Formula; Symmetry; Functional; Result
LiRh6Si4; P-6m2; DFT (PBEsol); "single-crystal elastic constant C33 272.4 GPa; single-crystal elastic constant C44 106.2 GPa; Poisson's ratio (Voigt–Reuss–Hill average) 0.327; longitudinal wave velocity of the polycrystalline aggregate 6.241 km s⁻¹; S-wave velocity of the polycrystalline material 3.167 km s⁻¹; Debye temperature from elastic constants 440.3 K"
CaZnSi2N4; I-4; DFT (PBEsol); "single-crystal elastic constant C33 150.8 GPa; single-crystal elastic constant C44 125.7 GPa; Poisson's ratio (Voigt–Reuss–Hill average) 0.300; longitudinal wave velocity of the polycrystalline aggregate 8.019 km s⁻¹; S-wave velocity of the polycrystalline material 4.285 km s⁻¹; Debye temperature from elastic constants 637.5 K"
Zr2AgAs4; P-4m2; hybrid DFT (HSE06); "single-crystal elastic constant C33 125.8 GPa; single-crystal elastic constant C44 45.21 GPa; Poisson's ratio (Voigt–Reuss–Hill average) 0.266; longitudinal wave velocity of the polycrystalline aggregate 4.923 km s⁻¹; S-wave velocity of the polycrystalline material 2.780 km s⁻¹; Debye temperature from elastic constants 340.6 K"
SrCo2In2; I4/mmm; DFT (r2SCAN); "single-crystal elastic constant C33 129.0 GPa; single-crystal elastic constant C44 44.08 GPa; Poisson's ratio (Voigt–Reuss–Hill average) 0.311; longitudinal wave velocity of the polycrystalline aggregate 4.277 km s⁻¹; S-wave velocity of the polycrystalline material 2.239 km s⁻¹; Debye temperature from elastic constants 273.1 K"
Cd2Sc2O5; R3m; DFT (PBEsol); "single-crystal elastic constant C33 236.1 GPa; single-crystal elastic constant C44 19.06 GPa; Poisson's ratio (Voigt–Reuss–Hill average) 0.397; longitudinal wave velocity of the polycrystalline aggregate 5.862 km s⁻¹; S-wave velocity of the polycrystalline material 2.426 km s⁻¹; Debye temperature from elastic constants 341.1 K"
NbCu2Zn3; P4/mmm; DFT (PBEsol); "single-crystal elastic constant C33 167.9 GPa; single-crystal elastic constant C44 111.0 GPa; isotropically averaged Drude plasma energy 6.389 eV; in-plane Drude plasma frequency 6.788 eV; free-carrier plasma energy in the c direction 5.505 eV; directionally averaged resistivity–mean free path product 9.210 10⁻¹⁶ Ω m²"
Ta4TiW5; P4/mmm; DFT (PBEsol); "single-crystal elastic constant C33 353.4 GPa; single-crystal elastic constant C44 67.90 GPa; Poisson's ratio (Voigt–Reuss–Hill average) 0.366; longitudinal wave velocity of the polycrystalline aggregate 4.506 km s⁻¹; S-wave velocity of the polycrystalline material 2.070 km s⁻¹; Debye temperature from elastic constants 273.8 K"
Si3GeSn2; P3m1; DFT (LDA); "single-crystal elastic constant C33 149.1 GPa; single-crystal elastic constant C44 42.05 GPa; Poisson's ratio (Voigt–Reuss–Hill average) 0.228; Vickers hardness H_V from an empirical formula 7.040 GPa; longitudinal wave velocity of the polycrystalline aggregate 5.405 km s⁻¹; S-wave velocity of the polycrystalline material 3.209 km s⁻¹"
ZrGeO4; I41/amd; DFT (PBEsol); "single-crystal elastic constant C33 434.7 GPa; single-crystal elastic constant C44 86.18 GPa; ω_max(Γ) of the simulation cell 880.1 cm-1; Poisson's ratio (Voigt–Reuss–Hill average) 0.318; longitudinal wave velocity of the polycrystalline aggregate 7.696 km s⁻¹; S-wave velocity of the polycrystalline material 3.973 km s⁻¹"
Zr6PtAl2; P-62m; DFT (PBEsol); "single-crystal elastic constant C33 172.3 GPa; single-crystal elastic constant C44 52.26 GPa; Poisson's ratio (Voigt–Reuss–Hill average) 0.305; longitudinal wave velocity of the polycrystalline aggregate 5.051 km s⁻¹; S-wave velocity of the polycrystalline material 2.677 km s⁻¹; Debye temperature from elastic constants 326.2 K"
Zr4CuAg; P4/mmm; DFT (PBEsol); "single-crystal elastic constant C33 145.4 GPa; single-crystal elastic constant C44 68.82 GPa; isotropically averaged Drude plasma energy 3.355 eV; in-plane Drude plasma frequency 3.430 eV; free-carrier plasma energy in the c direction 3.198 eV; directionally averaged resistivity–mean free path product 17.15 10⁻¹⁶ Ω m²"
TiMoS4; R3m; rVV10; "single-crystal elastic constant C33 50.83 GPa; single-crystal elastic constant C44 10.89 GPa; Poisson's ratio (Voigt–Reuss–Hill average) 0.272"
V2Os; P-3m1; DFT (PBEsol); "single-crystal elastic constant C33 450.5 GPa; single-crystal elastic constant C44 148.7 GPa; Poisson's ratio (Voigt–Reuss–Hill average) 0.296; longitudinal wave velocity of the polycrystalline aggregate 6.133 km s⁻¹; S-wave velocity of the polycrystalline material 3.300 km s⁻¹; Debye temperature from elastic constants 465.0 K"
InGa4BP6; P3m1; DFT (PBEsol); "single-crystal elastic constant C33 194.8 GPa; single-crystal elastic constant C44 44.55 GPa; Poisson's ratio (Voigt–Reuss–Hill average) 0.261; Vickers hardness H_V from an empirical formula 7.441 GPa; longitudinal wave velocity of the polycrystalline aggregate 6.029 km s⁻¹; S-wave velocity of the polycrystalline material 3.429 km s⁻¹"
TaZrCrMo3; R3m; DFT (PBEsol); "single-crystal elastic constant C33 303.6 GPa; single-crystal elastic constant C44 57.23 GPa; Poisson's ratio (Voigt–Reuss–Hill average) 0.369; longitudinal wave velocity of the polycrystalline aggregate 5.499 km s⁻¹; S-wave velocity of the polycrystalline material 2.509 km s⁻¹; Debye temperature from elastic constants 331.2 K"
LaPtBN; P4/nmm; DFT (PBEsol); "single-crystal elastic constant C33 362.4 GPa; single-crystal elastic constant C44 75.78 GPa; Poisson's ratio (Voigt–Reuss–Hill average) 0.296; longitudinal wave velocity of the polycrystalline aggregate 5.346 km s⁻¹; S-wave velocity of the polycrystalline material 2.877 km s⁻¹; Debye temperature from elastic constants 395.6 K"